DFT results

crystal	symmetry	functional	result
PuSrNaCl6	P-31c	r²SCAN+U	Pu-site μ_spin magnitude (incl. SOC) 4.56 Bohr magnetons; net μ_spin (SOC) 4.86 μB per formula unit
HfWCr	Imma	r²SCAN	Cr-site μ_spin magnitude (incl. SOC) 1.14 Bohr magnetons
Pa3IBr7	P3m1	r²SCAN+rVV10	Pa-site μ_spin magnitude (incl. SOC) 1.10 Bohr magnetons; net μ_spin (SOC) 4.86 μB per formula unit
Pu2N2Te	I4/mmm	r²SCAN	Pu-site μ_spin magnitude (incl. SOC) 3.52 Bohr magnetons; N-site μ_spin magnitude (incl. SOC) 0.25 Bohr magnetons; Te-site μ_spin magnitude (incl. SOC) 0.14 Bohr magnetons; net μ_spin (SOC) 7.71 μB per formula unit